Simulation summary

With r²SCAN, we obtain for cadmium selenide (0001̄) with a palladium silicide overlayer an interface energy of 1.16 J/m^2.

With r²SCAN, we obtain for Ta2FeCoSb2 (P-4m2) a crystallographic density Dx of 11.51 g cm⁻³, a decomposition energy ΔEd (compound minus competing phases) of 112 meV/atom, an E_coh per atom of 5.20 eV/atom and a N(EF) of 0.61 per eV per atom.